{"compound": "diamond cubic Si", "space_group": "Fd-3m", "system": "N on Si's site next to interstitial F", "method": "DFT (r2SCAN)", "E_bind (positive if bound) for N_{Si}^{-} + F_{i}^{+} ⇌ (N_{Si}-F_{i})^{0} [eV]": 2.19}
{"compound": "monoclinic HfO2", "space_group": "P2_1/c", "system": "Sr_{Hf}–Si_{Hf} center", "method": "hybrid DFT (HSE06)", "remark": "the host may rearrange around Si_Hf–Sr_Hf(+1); a lower state of Si_Hf–Sr_Hf(+1) may be missing; the host may rearrange around Sr_Hf(0)", "E_bind (positive if bound) for Si_{Hf}^{+} + Sr_{Hf}^{0} ⇌ (Si_{Hf}-Sr_{Hf})^{+} [eV]": 1.63}
{"compound": "alpha-Al2O3", "space_group": "R-3c", "system": "Si_{Al}–La_{Al} center", "method": "DFT (r2SCAN)", "E_bind (positive if bound) for La_{Al}^{2+} + Si_{Al}^{+} ⇌ (La_{Al}-Si_{Al})^{3+} [eV]": -0.48, "E_bind (positive if bound) for La_{Al}^{+} + Si_{Al}^{+} ⇌ (La_{Al}-Si_{Al})^{2+} [eV]": -0.13, "E_bind (positive if bound) for La_{Al}^{0} + Si_{Al}^{+} ⇌ (La_{Al}-Si_{Al})^{+} [eV]": 0.24, "E_bind (positive if bound) for La_{Al}^{0} + Si_{Al}^{-} ⇌ (La_{Al}-Si_{Al})^{-} [eV]": 0.49}
{"compound": "β-Ga2O3", "space_group": "C2/m", "system": "C on O's site next to Ca on Ga's site", "method": "PBE0", "E_bind (positive if bound) for C_{O}^{+} + Ca_{Ga}^{-} ⇌ (C_{O}-Ca_{Ga})^{0} [eV]": 0.77, "E_bind (positive if bound) for C_{O}^{-} + Ca_{Ga}^{-} ⇌ (C_{O}-Ca_{Ga})^{2-} [eV]": -1.01}
{"compound": "alpha-GaN", "system": "F_{N}–Al_{Ga} center", "method": "hybrid DFT (HSE06)", "E_bind (positive if bound) for EF at the VBM [eV]": 0.02, "E_bind (positive if bound) for EF at midgap [eV]": 0.02, "E_bind (positive if bound) for EF at the CBM [eV]": 0.26, "E_bind (positive if bound) for neutral pair from neutral constituents [eV]": 0.26}
{"compound": "monoclinic ZrO2", "space_group": "P21/c", "system": "Cl on O's site next to N on O's site", "method": "PBE0", "remark": "Cl_O–N_O(+5) may not be converged", "E_bind (positive if bound) for Cl_{O}^{+} + N_{O}^{4+} ⇌ (Cl_{O}-N_{O})^{5+} [eV]": 0.06}
{"compound": "HfZrO4", "space_group": "Pc", "system": "Ga on Hf's site next to Ga on Hf's site, an ordered alloy", "method": "hybrid DFT (HSE06)", "E_bind (positive if bound) for Ga_{Hf}^{-} + Ga_{Hf}^{-} ⇌ (Ga_{Hf}-Ga_{Hf})^{2-} [eV]": 0.00}
{"compound": "α-quartz SiO2", "space_group": "P3_221", "system": "P_{Si}–Ga_{Si} center", "method": "hybrid DFT (HSE06)", "E_bind (positive if bound) for Ga_{Si}^{0} + P_{Si}^{+} ⇌ (Ga_{Si}-P_{Si})^{+} [eV]": 0.52, "E_bind (positive if bound) for Ga_{Si}^{-} + P_{Si}^{+} ⇌ (Ga_{Si}-P_{Si})^{0} [eV]": 1.43}
{"compound": "fluorite CaF2", "system": "V_{Ca}–O_{F} center", "method": "DFT (r2SCAN)", "remark": "O_F–v_Ca(-3) may not be converged; O_F–v_Ca can rearrange into a lower defect", "E_bind (positive if bound) for O_{F}^{-} + V_{Ca}^{2-} ⇌ (O_{F}-V_{Ca})^{3-} [eV]": -1.74}
{"compound": "beta-Si3N4", "system": "C_{N}–B_{Si} center", "method": "hybrid DFT (HSE06)", "E_bind (positive if bound) for B_{Si}^{0} + C_{N}^{+} + h⁺ ⇌ (B_{Si}-C_{N})^{2+} [eV]": 1.36, "E_bind (positive if bound) for B_{Si}^{0} + C_{N}^{+} ⇌ (B_{Si}-C_{N})^{+} [eV]": 1.21, "E_bind (positive if bound) for B_{Si}^{-} + C_{N}^{+} ⇌ (B_{Si}-C_{N})^{0} [eV]": 0.86, "E_bind (positive if bound) for B_{Si}^{-} + C_{N}^{0} ⇌ (B_{Si}-C_{N})^{-} [eV]": 0.31, "E_bind (positive if bound) for B_{Si}^{-} + C_{N}^{-} ⇌ (B_{Si}-C_{N})^{2-} [eV]": -0.76}